transition-state theory on optB88-vdW//r²SCAN+rVV10 gives ethanol adsorbed on methylated amorphous SiO2 (a model of SiOCH), with 2.8 Si-CH3 and 1.4 OH per nm² (1.45 nm² cell) (remark: not checked against measurements; one patch of a glass that a learned potential made; the slab may have a lower form) an Arrhenius Ea for molecular desorption at 250 °C of 0.75 eV, a decadic logarithm of the molecular desorption rate constant in s⁻¹ at 150 °C of 7.6, a decadic logarithm of the molecular desorption rate constant in s⁻¹ at 250 °C of 9.3, a decadic logarithm of the molecular desorption rate constant in s⁻¹ at 350 °C of 10.4 and a decadic logarithm of the molecular desorption rate constant in s⁻¹ at 450 °C of 11.2.

transition-state theory on r²SCAN+rVV10 gives dicarbonyl(methylcyclopentadienyl)(nitrosyl)molybdenum adsorbed on a full inhibitor layer of acetylacetone (enol) (bound by Hacac → C5H7O2* + ½ H2; 3.3 per nm²) on clean Mo(110) (1.54 nm² cell) (remark: not checked against measurements; with estimated vibrations) an Arrhenius Ea for molecular desorption at 250 °C of 0.54 eV, a log10(A_des / s⁻¹) for molecular desorption at 250 °C of 17.9, a decadic logarithm of the molecular desorption rate constant in s⁻¹ at 150 °C of 11.5 and a decadic logarithm of the molecular desorption rate constant in s⁻¹ at 250 °C of 12.7.

transition-state theory on HSE06-D3(BJ)//r²SCAN+rVV10 gives benzenethiol adsorbed on amorphous HfO2 with 6.7 OH per nm² (1.19 nm² cell) (remark: not checked against measurements; one patch of a glass that a learned potential made) an Arrhenius Ea for molecular desorption at 250 °C of 1.14 eV, a decadic logarithm of the molecular desorption rate constant in s⁻¹ at 150 °C of 3.9, a decadic logarithm of the molecular desorption rate constant in s⁻¹ at 250 °C of 6.5, a decadic logarithm of the molecular desorption rate constant in s⁻¹ at 350 °C of 8.3 and a decadic logarithm of the molecular desorption rate constant in s⁻¹ at 450 °C of 9.5.

transition-state theory on r²SCAN+rVV10 predicts that W(CO)6 adsorbed on a full inhibitor layer of butanethiol (bound by BuSH → C4H9S* + ½ H2; 5.6 per nm²), less one molecule per cell, on bare TiN(100) (1.78 nm² cell) (remark: not checked against measurements; a structure isn't fully relaxed; the reference layer relaxed to a lower form; with estimated vibrations) has an Arrhenius Ea for molecular desorption at 250 °C of 0.37 eV, a log10(A_des / s⁻¹) for molecular desorption at 250 °C of 16.5, a decadic logarithm of the molecular desorption rate constant in s⁻¹ at 150 °C of 12.2 and a decadic logarithm of the molecular desorption rate constant in s⁻¹ at 250 °C of 13.0.

transition-state theory on optB88-vdW//r²SCAN+rVV10 gives H2O adsorbed on a full inhibitor layer of butylphosphonic acid (bound by BuPO3H2 + OH* → PC4H10O3* + H2O; 5.6 per nm²) on Cu2O(100) with 5.6 bridging OH/nm² (model of native copper oxide) (1.43 nm² cell) (remark: r2SCAN+rVV10 missed its lab check on layers' densities and losses) an Arrhenius Ea for molecular desorption at 250 °C of 0.05 eV, a decadic logarithm of the molecular desorption rate constant in s⁻¹ at 150 °C of 12.9, a decadic logarithm of the molecular desorption rate constant in s⁻¹ at 250 °C of 13.0, a decadic logarithm of the molecular desorption rate constant in s⁻¹ at 350 °C of 13.1 and a decadic logarithm of the molecular desorption rate constant in s⁻¹ at 450 °C of 13.1.

transition-state theory on HSE06-D3(BJ)//r²SCAN+rVV10 predicts that H2O adsorbed on a full inhibitor layer of acetic acid (bound by AcOH + OH* → C2H3O2* + H2O; 3.9 per nm²) on OH-terminated amorphous Ta2O5 (4.7 OH nm⁻²) (1.27 nm² cell) (remark: r2SCAN+rVV10 missed its lab check on layers' densities and losses; includes a rearrangement of the surface; one patch of a glass that a learned potential made; the reference surface relaxed to a lower form; the slab has a lower form) has an Arrhenius Ea for molecular desorption at 250 °C of 1.00 eV, a decadic logarithm of the molecular desorption rate constant in s⁻¹ at 150 °C of 5.5, a decadic logarithm of the molecular desorption rate constant in s⁻¹ at 250 °C of 7.7, a decadic logarithm of the molecular desorption rate constant in s⁻¹ at 350 °C of 9.3 and a decadic logarithm of the molecular desorption rate constant in s⁻¹ at 450 °C of 10.3.

transition-state theory on HSE06-D3(BJ)//r²SCAN+rVV10 gives bis(cyclopentadienyl)dihydridomolybdenum adsorbed on a full inhibitor layer of acetylacetone (enol) (bound by Hacac + OH* → C5H7O2* + H2O; 3.6 per nm²), less one molecule per cell, on amorphous Al2O3 with 7.2 OH per nm² (1.11 nm² cell) (remark: not checked against measurements; one patch of a glass that a learned potential made; the slab has a lower form; with estimated vibrations) an Arrhenius Ea for molecular desorption at 250 °C of 0.59 eV, a decadic logarithm of the molecular desorption rate constant in s⁻¹ at 150 °C of 10.0, a decadic logarithm of the molecular desorption rate constant in s⁻¹ at 250 °C of 11.3 and a decadic logarithm of the molecular desorption rate constant in s⁻¹ at 350 °C of 12.2.

transition-state theory on rev-vdW-DF2//r²SCAN+rVV10 gives aniline adsorbed on clean Ru(0001) (1.01 nm² cell) (remark: this method missed its lab check on desorption) an Arrhenius Ea for molecular desorption at 250 °C of 3.01 eV, a decadic logarithm of the molecular desorption rate constant in s⁻¹ at 150 °C of -16.8, a decadic logarithm of the molecular desorption rate constant in s⁻¹ at 250 °C of -10.0, a decadic logarithm of the molecular desorption rate constant in s⁻¹ at 350 °C of -5.3 and a decadic logarithm of the molecular desorption rate constant in s⁻¹ at 450 °C of -2.0.

transition-state theory on r²SCAN+rVV10 predicts that MoCl5 adsorbed on a full inhibitor layer of acetylacetone (enol) (bound by Hacac + OH* → C5H7O2* + H2O; 2.0 per nm²) on OH-terminated amorphous TiO2 (4.1 OH nm⁻²) (1.46 nm² cell) (remark: not checked against measurements; one patch of a glass that a learned potential made; with estimated vibrations) has an Arrhenius Ea for molecular desorption at 400 °C of 0.74 eV, a log10(A_des / s⁻¹) for molecular desorption at 400 °C of 16.5, a decadic logarithm of the molecular desorption rate constant in s⁻¹ at 250 °C of 9.4, a decadic logarithm of the molecular desorption rate constant in s⁻¹ at 400 °C of 11.0 and a decadic logarithm of the molecular desorption rate constant in s⁻¹ at 550 °C of 12.0.

transition-state theory on rev-vdW-DF2//r²SCAN+rVV10 gives PCl3 adsorbed on non-crystalline Si3N4 with 4.3 surface NH2 and 4.3 surface NH per square nanometer (1.16 nm² cell) (remark: not checked against measurements; one patch of a glass that a learned potential made; the adsorbed molecule has a nearly broken bond; the slab has a lower form) an Arrhenius Ea for molecular desorption at 250 °C of 0.75 eV, a decadic logarithm of the molecular desorption rate constant in s⁻¹ at 150 °C of 7.9, a decadic logarithm of the molecular desorption rate constant in s⁻¹ at 250 °C of 9.6, a decadic logarithm of the molecular desorption rate constant in s⁻¹ at 350 °C of 10.8 and a decadic logarithm of the molecular desorption rate constant in s⁻¹ at 450 °C of 11.6.

transition-state theory on rev-vdW-DF2//r²SCAN+rVV10 gives bis(diethylamino)silane adsorbed on a full inhibitor layer of aniline (bound by aniline → C6H6N* + ½ H2; 2.0 per nm²), less one molecule per cell, on bare W(110) (1.48 nm² cell) (remark: not checked against measurements; with estimated vibrations) an Arrhenius Ea for molecular desorption at 250 °C of 3.64 eV, a decadic logarithm of the molecular desorption rate constant in s⁻¹ at 150 °C of -22.9, a decadic logarithm of the molecular desorption rate constant in s⁻¹ at 250 °C of -14.6 and a decadic logarithm of the molecular desorption rate constant in s⁻¹ at 350 °C of -9.0.

transition-state theory on rev-vdW-DF2//r²SCAN+rVV10 gives trimethylaluminium adsorbed on clean Cu(111) (0.88 nm² cell) (remark: this method missed its lab check on desorption) an Arrhenius Ea for molecular desorption at 250 °C of 0.66 eV, a decadic logarithm of the molecular desorption rate constant in s⁻¹ at 150 °C of 9.2, a decadic logarithm of the molecular desorption rate constant in s⁻¹ at 250 °C of 10.7, a decadic logarithm of the molecular desorption rate constant in s⁻¹ at 350 °C of 11.7 and a decadic logarithm of the molecular desorption rate constant in s⁻¹ at 450 °C of 12.4.

transition-state theory on r²SCAN+rVV10 gives HfCl4 adsorbed on a full inhibitor layer of butylphosphonic acid (bound by BuPO3H2 + OH* → PC4H10O3* + H2O; 3.4 per nm²), less one molecule per cell, on native oxide of molybdenum, modeled as amorphous MoO3 with 4.1 OH per nm² (1.46 nm² cell) (remark: not checked against measurements; one patch of a glass that a learned potential made; the reference layer relaxed to a lower form; with estimated vibrations) an Arrhenius Ea for molecular desorption at 250 °C of 1.39 eV, a log10(A_des / s⁻¹) for molecular desorption at 250 °C of 17.8, a decadic logarithm of the molecular desorption rate constant in s⁻¹ at 150 °C of 1.2, a decadic logarithm of the molecular desorption rate constant in s⁻¹ at 250 °C of 4.4 and a decadic logarithm of the molecular desorption rate constant in s⁻¹ at 350 °C of 6.5.